Q: What does HSE06 give for Ga3AlN3Sb (space group Cm) (+1.2% biaxial strain in the (001) plane)?
A: The strain energy Es is 2.245 meV atom⁻¹ and the average in-plane stress (tensile positive) is 2.056 GPa.

Task: estimate the r2SCAN result for magnesium metastannate (space group P2₁/m) (-2.4% uniaxial strain along [010]).
Answer: strain energy Es 5.473 meV atom⁻¹ and longitudinal stress in uniaxial tension (+) or compression (−) -5.667 GPa

Task: estimate the r2SCAN result for GeHfN₄Sn₂ (space group Cm) (+3% uniaxial strain along [010], other dimensions held).
Answer: strain energy Es 8.186 meV atom⁻¹ and longitudinal stress in uniaxial tension (+) or compression (−) 5.553 GPa

Q: What does r2SCAN give for SrPdH₄ (strontium palladium hydride) (space group Immm) (+1.5% shear strain between [001] and [100])?
A: The strain energy Es is 0.086 meV atom⁻¹ and the shear stress is 0.148 GPa.

Task: estimate the CHGNet 0.3.0 (machine-learned potential) result for cubic cesium calcium tribromide (+1% uniaxial strain along [001], other dimensions held).
Answer: strain energy Es 0.392 meV atom⁻¹ and longitudinal stress in uniaxial tension (+) or compression (−) 0.313 GPa

Task: estimate the OFR2 result for GaAlN2 (space group Pmmn) (+4.5% shear strain between [010] and [001]).
Answer: strain energy Es 14.55 meV atom⁻¹ and shear stress 11.67 GPa

Task: estimate the N12 result for ZrRuTe (zirconium ruthenium telluride) (space group F4̄3m) (+2.4% uniaxial strain along [111], other dimensions held).
Answer: strain energy Es 8.314 meV atom⁻¹ and longitudinal stress in uniaxial tension (+) or compression (−) 5.545 GPa

Task: estimate the rev-vdW-DF2 result for Hf2S (space group P63/mmc) (-1.5% biaxial strain in the (0001) plane).
Answer: strain energy Es 6.139 meV atom⁻¹ and average in-plane stress (tensile positive) -3.433 GPa

Q: What does r2SCAN give for LaScIn₂O₆ (lanthanum scandium indium oxide) (space group R3̄) (-0.8% uniaxial strain along [11-20])?
A: The strain energy Es is 0.551 meV atom⁻¹ and the longitudinal stress in uniaxial tension (+) or compression (−) is -1.453 GPa.

Q: What does r2SCAN give for GaAlBiSb (gallium aluminum bismuth antimonide) (space group Cc) (+3% shear strain between [001] and [010])?
A: The strain energy Es is 2.736 meV atom⁻¹ and the shear stress is 0.953 GPa.

Task: estimate the PET-OMat-S (machine-learned potential) result for zinc blende beryllium monoxide (-3% biaxial strain in the (001) plane).
Answer: strain energy Es 14.61 meV atom⁻¹ and average in-plane stress (tensile positive) -11.40 GPa

Q: What does Tersoff (force field) give for ordered Ge₀.₂₅Si₀.₇₅ (space group P3m1) (+2.4% biaxial strain in the (0001) plane)?
A: The strain energy Es is 14.83 meV atom⁻¹ and the average in-plane stress (tensile positive) is 4.638 GPa.

Q: What does MACE-MPA-0 (machine-learned potential) give for Br₂ClInSr (space group P2₁/m) (+2.4% biaxial strain in the (001) plane, other dimensions held)?
A: The strain energy Es is 4.604 meV atom⁻¹ and the average in-plane stress (tensile positive) is 0.786 GPa.

Q: What does EAM (force field) give for TiNi2 (space group Fd-3m) (+0.8% uniaxial strain along [001])?
A: The strain energy Es is 0.374 meV atom⁻¹ and the longitudinal stress in uniaxial tension (+) or compression (−) is 1.164 GPa.

Task: estimate the r²SCAN+rVV10 result for Sc3NiCu2 (space group Cmmm) (+3% biaxial strain in the (001) plane) (remark: doubtful).
Answer: strain energy Es 13.41 meV atom⁻¹

Task: estimate the PET-OMat-S (machine-learned potential) result for Pb₄SSe₂Te (space group P2/m) (+1.6% biaxial strain in the (001) plane, other dimensions held).
Answer: strain energy Es 4.574 meV atom⁻¹ and average in-plane stress (tensile positive) 1.440 GPa